Computed values

Within HSE, a C dangling bond (backed by three Si, a C adatom over a second-layer C) with added H near the interface of nitrided SiO2 on the polar faces of 4H-SiC (d = 0.4 Å into nitrided a-SiO2, interface 1 (4H-SiC Si face, (0001))) (remark: one site in one model; shallow levels aren't counted; a lower structure may be missing; the defect moves or rebonds away from this site; a nearby site is lower; a lower state of another sort isn't counted) is found to have a stable charge state at the VBM of 4H-SiC of 2 e and a q(EF = EC), 4H-SiC of 0.00 e.